| formula | case | method | remark | result |
|---|---|---|---|---|
| Mg_Ga near the a-SiO₂/a-InGaZnO₄ interface | in the amorphous InGaZnO₄, 2.7 Å away from interface 1 | HSE06 | one site in one model; a metastable level; this method missed its lab check | thermodynamic charge-state transition energy (0/-1) measured from the valence band top of amorphous InGaZnO₄ 1.00 eV |
| missing O atom with S added, near the boundary of amorphous Al₂O₃ on amorphous InGaZnO₄ | in the amorphous Al₂O₃, 0.6 Å away from interface 1 | HSE06 | one site in one model; a metastable level; the glass itself may hold the carrier; includes a wider rearrangement of the stack; its depth differs with its charge; this method missed its lab check | thermodynamic charge-state transition energy (+5/+4) measured from the valence band top of amorphous InGaZnO₄ 0.59 eV |